Computed values

## hexagonal Al$_3$Ti$_2$Zn (P6$_3$/mmc), (10$\bar{1}$0) surface plane, slab thickness = 4.4 Å
r2SCAN+rVV10 results
work function: 4.21 eV

## CaMgGe (Pnma), (100) surface, 7.4 Å film
r2SCAN+rVV10 results
remark: doubtful: the gap is so narrow that the bands may be crossed or inverted
computed band gap: 0.12 eV

## zinc-blende BeS (F$\bar{4}$3m), Bi incorporated on the Be sublattice, 6.25% Bi-doped
BEEF-vdW results
remark: doubtful: the moment doesn't fit the electron count, so bands are partly filled on this k-mesh
net spin moment of the cell: 0.774 μB
largest spin moment on one atom: 0.181 μB

## La3MnAlS7 (P63), Zn substituting for Mn, 1 in 4
r2SCAN results
remark: not the ground state
substitution energy: 0.73 eV

## tetragonal Al$_2$Zr$_3$ (P4$_2$/mnm), Ti incorporated on the Zr sublattice (site 2 of 3), 1 out of 24
rMS-RPBEl results
density of states within about 0.4 eV of the Fermi level: 0.992 states/eV per atom

## monoclinic Cu$_2$HfSe$_2$Te (C2/m)
HSE06 results
computed band gap: 0.95 eV

## tetragonal B$_2$Mo$_3$ (P4/mbm), Ge incorporated on the Mo sublattice (6-fold site), 8.33% Ge-doped
r2SCAN results
lattice constant a: 6.025 Å
lattice constant c: 3.158 Å
mean distance from the doped site to its 6 nearest neighbours: 2.451 Å
change in volume per atom: 0.823 %

## tetragonal Al$_2$AsIn$_3$Sb$_4$ (I$\bar{4}$m2), P incorporated on the As sublattice, 1 out of 5
r2SCAN results
lattice constant a: 4.444 Å
lattice constant c: 31.52 Å
mean distance from the doped site to its 4 nearest neighbours: 2.494 Å
change in volume per atom: -0.426 %

## trigonal Ge$_8$Si$_5$Sn$_3$ (P3m1), In incorporated on the Si sublattice (site 1 of 5), 1 out of 15
r2SCAN results
substitution energy: 0.13 eV

## Cr3Si-type Mo$_3$Pt
HSE06 results
density of states within about 0.4 eV of the Fermi level: 0.798 states/eV per atom

## monoclinic Br$_5$Ce$_2$ (P2$_1$/m), (001) surface plane, slab thickness = 13.4 Å
PBEsol results
remark: doubtful: differences from other cells or methods may come from unequal k-meshes, smearings or other settings
spin polarisation near the Fermi level: 98.95 %

## VMo2C2 (R-3m)
PET-OMat-S (machine-learned potential) results
lowest optical phonon at the zone centre (negative if imaginary): 107.5 cm⁻¹

## monoclinic O$_4$PtSn (C2/m)
r2SCAN+D3(BJ) results
hole mass (harmonic mean over directions): 2.565 m_e

## tetragonal AlInS$_2$ (I4/mcm), (100) surface plane, slab thickness = 7.8 Å
PBEsol results
density of states within about 0.2 eV of the Fermi level: 0.092 states/eV per atom

## tetragonal GeMg$_2$Rh$_4$Zr (P4/mmm), Hf incorporated on the Zr sublattice, 1 out of 4
PET-OMat-S (machine-learned potential) results
substitution energy: -0.27 eV

## tetragonal AgTi$_2$ (I4/mmm), In incorporated on the Ti sublattice, 1 out of 18
r2SCAN results
substitution energy: -0.10 eV